Calculated properties

Crystal & Symmetry & Method & Result \\
\hline
Re6CoPd & P-6m2 & r2SCAN & Re 5d PDOS per atom integrated over occupied states 5.9; rhenium 5d band centre (filled states only, Fermi level at zero) -3.17 eV; Co 3d PDOS per atom integrated over occupied states 7.8; cobalt 3d band centre (filled states only, Fermi level at zero) -1.55 eV; Pd 4d PDOS per atom integrated over occupied states 9.0; palladium 4d band centre (filled states only, Fermi level at zero) -4.44 eV \\
tetragonal Ir$_6$MoTi & P4/mmm & r2SCAN & Ti 3d PDOS per atom integrated over occupied states 2.8; titanium 3d band centre (filled states only, Fermi level at zero) -2.98 eV; Mo 4d PDOS per atom integrated over occupied states 5.1; molybdenum 4d band centre (filled states only, Fermi level at zero) -3.89 eV; Ir 5d PDOS per atom integrated over occupied states 7.9; iridium 5d band centre (filled states only, Fermi level at zero) -3.72 eV \\
LiYPt2Ge2 & P-3m1 & r2SCAN & Ge 4p PDOS per atom integrated over occupied states 3.0; germanium 4p band centre (filled states only, Fermi level at zero) -3.61 eV \\
V9Au2Al & Pmmm & r2SCAN & V 3d PDOS per atom integrated over occupied states 4.0; vanadium 3d band centre (filled states only, Fermi level at zero) -1.49 eV; Au 5d PDOS per atom integrated over occupied states 9.4; gold 5d band centre (filled states only, Fermi level at zero) -5.98 eV; Al 3p PDOS per atom integrated over occupied states 2.7; aluminum 3p band centre (filled states only, Fermi level at zero) -2.76 eV \\